Crystal & Symmetry & Functional & Effective electron mass at 17° to the [10−1] direction [m_e] & Effective electron mass in the b direction [m_e] & Effective electron mass at 12° to the [101] direction [m_e] \\
\hline
barium silver sulfide (Ba2Ag2S3) & C2/m & r²SCAN+rVV10 & 0.32 & 0.40 & 0.43 \\